DFT results

* Sc$_4$SbPSe$_2$ (space group P2/m, no. 10): r²SCAN resistivity times mean free path along worst axis 24.7 ×10⁻¹⁶ Ω m²
* MgIr$_2$ (space group P6$_3$/mmc, no. 194): r²SCAN field gradient Vzz (Mg) -0.12 ×10²¹ V/m², field gradient's asymmetry (Mg) 0.00, quadrupole coupling size (Mg) 0.600 MHz, highest NQR line (Mg) 0.180 MHz
* Rb$_4$TiO$_4$ (space group P$\bar{1}$, no. 2): r²SCAN distance to the next valence band 0.00 eV
* Au$_2$InGa (space group C2/m, no. 12): r²SCAN permittivity at 633 nm (ε1) -33, permittivity at 633 nm (ε2) 23